antipolar orthorhombic (Pbca) ZrO2 with Gd on 12.5% of the cation sites, Ge on 6.25% of the cation sites and compensating vacancies on 3.12% of the O sites, stress-free, one quasi-random Zr26Gd4Ge2O62 cell by PBEsol (remark: not checked against measurements) => shortest cell edge in the pseudocubic setting 5.090 Å, second-longest pseudocubic lattice parameter 5.115 Å, long-axis lattice parameter of the pseudocubic cell 5.247 Å